Computed values

Formula	Space group	Theory	Magnetic moment [μB per atom]
LaNiGe2O7	Cmme	PBE+U	0.27